Relaxed structures from a DFT study of one impact of a neutral 25 eV Xe atom on fluorinated monoclinic HfO2(-111), with 18.3 F per nm²; incident along the normal, aimed at a point 0.1 Å from the highest Hf atom, on a line that passes 0.54 Å from F 1.8 Å above the top and 0.10 Å from Hf at the top

They can include metastable forms, forms that only their symmetry keeps from distorting, and reference structures, such as a clean host or a free molecule. Many lattices were held, and may come from another functional. Learned potentials proposed many of the starting structures, and made any amorphous part.

A slab after an impact (48 F, 36 Hf and 48 O atoms), relaxed in r2SCAN with the first 45 atoms held:
132
Lattice="11.8704 0 0 -4.9449 11.0328 0 0 0 24.8" pbc="T T F"
F 9.338 1.95 2.002
F 3.736 5.632 2
F -1.868 9.308 2
F 6.496 1.331 2.55
F 0.893 5.012 2.549
F 7.156 8.689 2.55
F 2.478 2.905 2.79
F 8.741 6.584 2.793
F 3.136 10.257 2.793
F -0.059 2.375 2.91
F 6.208 6.051 2.912
F 0.603 9.726 2.913
F 7.902 3.656 3.112
F 2.297 7.333 3.113
F -3.308 11.009 3.113
F 10.588 0.273 3.436
F 4.982 3.952 3.436
F -0.624 7.63 3.437
O 4.238 0.622 3.831
Hf 9.644 2.478 3.787
O -1.368 4.301 3.831
Hf 4.039 6.155 3.787
O 4.898 7.978 3.832
Hf -1.566 9.832 3.787
Hf 6.326 0.195 4.047
Hf 0.721 3.875 4.045
Hf 6.986 7.552 4.046
Hf 3.796 2.488 4.232
Hf -1.809 6.166 4.234
Hf 4.457 9.844 4.234
F 8.348 0.873 4.5
F 2.743 4.551 4.499
F -2.862 8.229 4.502
Hf 0.484 0.349 4.714
Hf 6.749 4.027 4.713
Hf 1.144 7.705 4.713
F 1.806 2.053 4.871
O 5.873 2.157 4.941
F 8.072 5.729 4.874
O 0.267 5.835 4.941
F 2.467 9.407 4.875
O 6.533 9.512 4.942
O -0.677 2.062 5.205
O 5.588 5.74 5.205
O -0.017 9.419 5.206
O 8.451 3.177 5.406
O 2.898 6.906 5.449
O -2.711 10.571 5.47
O 3.805 2.916 6.169
O -1.771 6.643 6.195
O 4.49 10.278 6.188
O 6.604 0.202 6.492
O 1.013 3.877 6.461
O 7.311 7.579 6.542
O 0.233 0.266 6.816
O 6.474 3.949 6.811
O 0.887 7.623 6.837
O -1.492 4.1 6.953
Hf 5.485 1.979 7.105
Hf -0.118 5.621 7.134
Hf 6.18 9.356 7.149
O 4.201 0.416 7.283
Hf -0.335 2.318 7.254
Hf 6.002 6.028 7.323
O 4.893 7.8 7.261
Hf 0.4 9.676 7.334
Hf 8.495 3.502 7.415
O 9.598 1.717 7.479
O 4.061 5.376 7.528
Hf 2.948 7.179 7.489
Hf -2.657 10.806 7.517
O -1.549 9.038 7.608
Hf 8.377 0.13 7.731
Hf 2.762 3.828 7.704
Hf -2.809 7.443 7.786
O 1.714 1.885 8.037
O 8.04 5.517 8.042
O 2.475 9.235 8.023
O 7.221 1.918 8.326
O 1.701 5.646 8.339
O -3.928 9.276 8.438
O 4.376 2.828 8.635
O -1.138 6.434 8.713
O 5.182 10.252 8.693
F -0.091 3.897 8.839
O -0.515 1.686 9.448
O 6.1 6.408 9.37
O 0.532 10.041 9.383
O 8.92 3.636 9.504
O 3.304 7.408 9.584
O 2.626 0.047 9.663
O 8.095 0.09 9.907
O 2.359 3.652 9.87
F 6.313 3.797 9.857
O -3.155 7.232 9.987
Hf 1.524 1.718 10.054
Hf 2.232 9.169 10.136
Hf 7.707 5.416 10.175
F 0.827 7.451 10.212
F 5.478 1.387 10.429
Hf -1.231 3.338 10.522
Hf 7.558 2.061 10.628
Hf 4.358 3.363 10.629
Hf 2.151 5.718 10.592
F 6.343 8.77 10.624
Hf 5.206 11.015 10.645
Hf -3.42 9.24 10.733
F 0.077 5.124 10.805
O 4.154 5.319 10.816
Hf -1.151 6.947 10.761
O -1.395 8.885 10.774
F -4.532 11.029 10.834
Hf 4.943 7.197 11.09
O 9.549 1.842 11.233
F 4.062 9.246 11.199
Hf -0.621 10.739 11.186
F -2.232 5.217 11.312
F 3.177 1.812 11.412
F 0.411 2.636 11.603
F 7.784 3.813 11.69
F 6.686 6.135 11.742
F 2.692 7.292 11.833
F 1.13 9.631 11.762
F -2.52 10.558 12.1
F 7.24 1.116 12.226
F 5.347 3.179 12.248
F 2.082 4.737 12.239
F -3.604 8.256 12.351
F 5.566 10.682 12.484
F -0.521 6.907 12.562
F 4.698 0.266 12.943
F 5.029 7.462 12.951
